Formula & Symmetry & System & Theory & Largest Mo–ligand distance in the first coordination shell [Å] & Mean transverse strain ε$_{trans}$ [%] \\
\hline
ordered W$_{0.25}$Mo$_{0.75}$ & P2/m & +1.5% uniaxial strain along [100] & PBEsol & 2.753 & -0.471 \\